Simulation summary

wolframite-type NiMoO4 (P2/c), +2% biaxial strain in the (010) plane, other dimensions held by HSE06 (remark: not the ground state) => net spin moment 0.33 Bohr magnetons per atom